First-principles data

Compound & Case & Functional & Remark & Result \\
\hline
surface reaction CF$_3$C(O)$_2$CHC(CF$_3$)O_ads → CF$_3$C(O)$_2$CC(CF$_3$)O_ads + H_ads on single-crystal Ir(100) & - & r2SCAN+rVV10//rev-vdW-DF2 & not checked against measurements & surface reaction energy ΔE, each adsorbate in its own cell -0.34 eV \\
a-HfSiO$_4$ & reaction Si-O + HBr → Si-Br + H-O of one molecule with one Si-O bond, at one 1.6 Å bond selected for low transition-state and product energies, attacked Si coordinated by 4 O, leaving O by 2 Si, Si–O–Si angle 130° & PBE0-D3(BJ) on r2SCAN+rVV10 geometries & the same calculation in r2SCAN+rVV10 missed its lab check on reaction energies; a learned potential made the glass; the search is unsure in glasses with a metal; the attacked bond doesn't fully break & ΔE$_{rxn}$ (vs. free molecule + empty glass, negative = favourable) -0.59 eV \\